Calculated properties

monoclinic Ca2 P3 Zn2 (space group C2/m), absolute temperature 600 K by DFT (r2SCAN) => frequency below which heat is carried in 100 nm grains (50%) 63 cm-1, frequency below which heat is carried in 100 nm grains (90%) 174 cm-1
inverse perovskite Tb$_3$InN by DFT (r2SCAN) => formation energy -1.18 eV per atom